Computed values

a mean-field microkinetic model on optB88-vdW//rev-vdW-DF2 (worse than guessing on published processes) run on thermal ALD MoSi2 grown on Si-terminated (10-11) hexagonal MoSi2 with MoCl4, SiH4 and H2 dosed in that order, doses: 10 Pa for 2 s then 100 Pa for 10 s then 100 Pa for 10 s, with 5 s purges (remark: this model missed its lab check; some by-products' volatility is assumed; saturation is unsure, as dense layers rebuild the surface; self-limited growth) finished: net GPC (Mo, 200 °C) = 3.1 atoms/nm², net GPC (Si, 200 °C) = 4.3 atoms/nm²